Simulation summary

Task: estimate the r2SCAN meta-GGA result for Hf6SnSi [Pm-3].
Answer: electronic density of states near the Fermi level (within about 0.2 eV) 1.122 states/eV per atom, G_VRH 50.33 GPa, polycrystalline Young's modulus (Hill) 132.3 GPa, elastic stiffness c11 234.2 GPa, elastic stiffness c12 61.00 GPa and elastic stiffness c44 34.42 GPa

Task: estimate the EAM (force field) result for CoPt3 [P4/nmm, #129].
Answer: bulk modulus B_0 244 GPa

Q: What does HSE06 hybrid DFT give for Sc8Te3Se9 [C2] (+3% biaxial strain in the (010) plane)?
A: The computed E_g^dir is 1.276 eV, the strain energy per atom is 12.88 meV atom⁻¹ and the direction-averaged in-plane stress σ_ip (positive for tension) is 2.616 GPa.

Q: What does r2SCAN meta-GGA give for Au6CuAl2 [C2/m, #12] ((001)-plane biaxial strain: +1.2%)?
A: The electronic density of states near the Fermi level (within about 0.2 eV) is 0.270 states/eV per atom, the strain energy per atom is 1.247 meV atom⁻¹ and the direction-averaged in-plane stress σ_ip (positive for tension) is 0.988 GPa.